Computed values

According to HSE06-D3(BJ)//r2SCAN+rVV10, the reaction Hf(NMe2)4 → HfC8H24N4(H)* (in which the surface's O-H bond parts, with what it took from the surface in brackets; Hf(NMe2)4 = tetrakis(dimethylamido)hafnium) at a full inhibitor layer of butylphosphonic acid (bound by BuPO3H2 + OH* → PC4H10O3* + H2O; 3.3 per nm²) on amorphous HfO2 with 6.7 OH per nm² (1.19 nm² cell) (remark: not checked against measurements; an unconfirmed saddle; one patch of a glass that a learned potential made) has a ΔE‡ relative to the separated reactants of 0.54 eV, an ETS − EIS, with the adsorbed state as initial state (IS) of 1.33 eV and an inhibitor-induced shift in transition-state energy (inhibited minus uninhibited surface, each at its best site) of 3.01 eV.